First-principles data

crystal	symmetry	case	functional	remark	result
Mo2SiGe3	Pmc21	-	optB86b-vdW	-	density of states N(E) averaged over approximately E_F ± 0.4 eV 0.131 states/eV per atom
monoclinic Al-Fe-Co compound Al2Fe2Co	C2/m	-	DFT (PBEsol)	-	density of states N(E) averaged over approximately E_F ± 0.4 eV 0.721 states/eV per atom; spin polarization near the Fermi level -39.34 %; max. atomic spin moment m_s 2.230 μ_B
Al6N5P	P3m1	neutral N vacancy (site 1 of 5), 36-atom cell	r2SCAN meta-GGA	-	density of states N(E) averaged over approximately E_F ± 0.4 eV 0.170 states/eV per atom
LaYPt4Si4	Cmmm	neutral Si-on-Pt antisite (site 1 of 2), 30-atom cell	DFT (PBEsol)	-	density of states N(E) averaged over approximately E_F ± 0.4 eV 0.379 states/eV per atom
Si3C	P-4m2	P substituting for Si (next to 4 Si), under +1.2% of biaxial strain in the (001) plane, 8.33% P	DFT-LDA	-	density of states N(E) averaged over approximately E_F ± 0.4 eV 0.137 states/eV per atom
Mn5Si3-type Ta5Si3	-	-	DFT (PBE)	-	density of states N(E) averaged over approximately E_F ± 0.4 eV 0.610 states/eV per atom
SiGe7	R3	-	DFT (PBE)	-	density of states N(E) averaged over approximately E_F ± 0.4 eV 0.202 states/eV per atom; enthalpy of mixing ΔH_mix with respect to pure Ia-3 silicon and Ia-3 germanium 10.93 meV per atom
monoclinic Si6GeCSn4	Pm	substitutional aluminum on the silicon site (site 2 of 6), 16.7% Al-doped	r2SCAN meta-GGA	-	density of states N(E) averaged over approximately E_F ± 0.4 eV 0.192 states/eV per atom
tetragonal Pb2HfRuO6 (lead hafnium ruthenium oxide)	P4/mmm	-	DFT-LDA	-	density of states N(E) averaged over approximately E_F ± 0.4 eV 0.448 states/eV per atom; spin polarization near the Fermi level -1.96 %; max. atomic spin moment m_s 0.202 μ_B
NbWSe2Te2	P3m1	Sb substituting for Te (next to 3 Nb), 1 in 8	vdW-DF	-	density of states N(E) averaged over approximately E_F ± 0.4 eV 0.444 states/eV per atom
β-LiAl	Fd-3m	substitutional zinc on the aluminum site, 12.5% Zn-doped	DFT (PBEsol)	doubtful	density of states N(E) averaged over approximately E_F ± 0.4 eV 0.167 states/eV per atom
monoclinic Pt3PdGe2Si2	Pm	neutral germanium-on-palladium antisite, 32-atom supercell	r2SCAN meta-GGA	-	density of states N(E) averaged over approximately E_F ± 0.4 eV 0.286 states/eV per atom
cubic Fe5ZnO8 (iron zinc oxide)	F-43m	-	RPBE	not the ground state	density of states N(E) averaged over approximately E_F ± 0.4 eV 0.710 states/eV per atom; spin polarization near the Fermi level -97.10 %; max. atomic spin moment m_s 3.365 μ_B
In5As2Sb3	R3m	-	DFT (PBEsol)	doubtful	density of states N(E) averaged over approximately E_F ± 0.4 eV 0.063 states/eV per atom
trigonal In6PAs3Sb2	P3m1	-	DFT (PBE)	-	density of states N(E) averaged over approximately E_F ± 0.4 eV 0.495 states/eV per atom
orthorhombic CoNiAs2 (cobalt nickel arsenide)	Pnnm	-	DFT (PBEsol)	-	density of states N(E) averaged over approximately E_F ± 0.4 eV 0.664 states/eV per atom